Simulation summary

The reaction O-H* + HfCp(NMe2)3 → O-Hf(C5H5)(NMe2)2* + HNMe2 (HfCp(NMe2)3 = (cyclopentadienyl)tris(dimethylamido)hafnium) at a full inhibitor layer of ethanethiol (bound by EtSH + OH* → C2H5S* + H2O; 3.3 per nm²) on amorphous HfO2 with 6.7 OH per nm² (1.19 nm² cell) was studied in HSE06-D3(BJ)//r2SCAN+rVV10 (remark: not checked against measurements; a surface atom is drawn up, over an unknown barrier; one patch of a glass that a learned potential made), where its reaction energy from the separated reactants to the adsorbed products equals -1.31 eV and its ΔE_r for non-interacting reactants going to non-interacting products equals -1.22 eV.
Within RPBE//rev-vdW-DF2, the reaction OH* → H* + O* on Al-terminated θ-CuAl2(001) (remark: not checked against measurements) is found to have a reaction energy for separately adsorbed reactants and products of -0.66 eV.
Within rev-vdW-DF2//r2SCAN+rVV10, the reaction Cl* + H* → HCl(g) (recombinative desorption) at two neighbouring top atoms (Si-Cl and Ge-H) on otherwise H-covered Si(111) (1.15 nm² cell) (remark: not checked against measurements; a state with two lone dangling bonds may have a lower, spin-polarized form) is found to have a reaction energy ΔE_r to the isolated products of 2.86 eV, a reaction energy, final state = products on the surface before desorption of 2.36 eV and an E_des of the gaseous product of 0.50 eV.
Within rev-vdW-DF2//r2SCAN+rVV10, the etch step XeF2(g) → 2 F (each on 1 Ge) + Xe (near the surface, with no covalent bond to it) (XeF2 breaking its Xe-F bond) on clean germanium (100) surface with buckled dimers in a p(2×2) arrangement (1.28 nm² cell) (remark: not checked against measurements) is found to have an E(product) − E(separated reactants) of -5.48 eV.
Within RPBE//rev-vdW-DF2, dissociation of adsorbed COOH into adsorbed CO2 and an adsorbed H atom on Si-terminated MnP-type RhSi(011) (axes b < a < c) (remark: not checked against measurements) is found to have a reaction energy for separately adsorbed reactants and products of -0.26 eV.
Within r2SCAN+rVV10//rev-vdW-DF2, CH2CCH2(ads) → CH2CCH(ads) + H(ads) on RhAl(110) with mixed Al/Rh termination (remark: not checked against measurements) is found to have a reaction energy for separately adsorbed reactants and products of -0.46 eV.
Within RPBE//rev-vdW-DF2, the reaction Mo((CH3)3CN)(NH3)* → Mo((CH3)3CN)* + NH3* on Mo/N-terminated β-Mo2N(001) (remark: this method puts whole depositions too far uphill; the program warned about an electronic state) is found to have a reaction energy for separately adsorbed reactants and products of -0.07 eV.
Within r2SCAN+rVV10//rev-vdW-DF2, the CHNH2* fragmentation step giving NH2* + CH* on a TiN(100) slab with an N/Ti mixed termination (remark: not checked against measurements) is found to have a reaction energy for separately adsorbed reactants and products of 0.10 eV.
Within optB88-vdW//rev-vdW-DF2, the splitting of CH3NCH* into CH3N* and CH* on the Al3Ti(110) surface with aluminum as the outermost layer (remark: not checked against measurements) is found to have a reaction energy for separately adsorbed reactants and products of -1.06 eV.
the surface reaction SiClF2* → SiF2* + Cl* on the Ni-terminated δ-Ni2Si(100) surface (axes b < a < c) was studied in optB88-vdW//rev-vdW-DF2 (remark: not checked against measurements), where its reaction energy for separately adsorbed reactants and products equals 0.18 eV.
the reaction C2H5* + O* → CH3CH* + OH* on the Ru(10-15) surface was studied in RPBE//rev-vdW-DF2 (remark: not checked against measurements), where its reaction energy for separately adsorbed reactants and products equals 0.10 eV.
The reaction Si-C + NH3 → Si-NH2 + H-C of one molecule with one Si-C bond in amorphous Si40O40N18C10H14 cell representing SiOCN with 11 at.% H (lowest found in a search over such bonds) was studied in r2SCAN+rVV10 (remark: this method missed its lab check on reaction energies; the glass is a bond-switching model), where its energy of reaction from the separated gas molecule and glass, negative when energetically favored equals -2.58 eV.
Within optB88-vdW//rev-vdW-DF2, the reaction CH3C(O)NCH2* → CH3C(O)NCH* + H* on Ni(111) (remark: not checked against measurements) is found to have a reaction energy for separately adsorbed reactants and products of 0.15 eV.
Within rev-vdW-DF2//r2SCAN+rVV10, the reaction N-H* + TiI4 → N-TiI3* + HI on amorphous Si3N4 with 4.3 NH2 and 4.3 NH per nm² (1.16 nm² cell) (remark: not checked against measurements; its edge-sharing tetrahedra may be unusually reactive; one patch of a glass that a learned potential made; other bonds change too; the adsorbed by-product has given its proton to another atom; the slab has a lower form) is found to have a reaction energy from the separated reactants to the adsorbed products of -1.30 eV and a product desorption energy of 0.92 eV.
the decomposition of surface-bound CH3CHCH2 to surface-bound CH2CHCH2 and H on Rh(111) with 4.0 coadsorbed CH3C per nm² (1.01 nm² cell) was studied in rev-vdW-DF2 (remark: not checked against measurements), where its reaction energy for separately adsorbed reactants and products equals -0.47 eV.
Within HSE06-D3(BJ)//r2SCAN+rVV10, the reaction O-H* + Ta(NMe2)5 → O-Ta(NMe2)4* + HNMe2 (Ta(NMe2)5 = pentakis(dimethylamido)tantalum) at a full inhibitor layer of acetic acid (bound by AcOH + OH* → C2H3O2* + H2O; 3.4 per nm²), less one molecule per cell, on amorphous SiO2 with 4.1 OH/nm² (1.45 nm² cell) (remark: not checked against measurements; one patch of a glass that a learned potential made; the slab has a lower form) is found to have a reaction energy from the separated reactants to the adsorbed products of -0.43 eV and a ΔE_r for non-interacting reactants going to non-interacting products of -1.28 eV.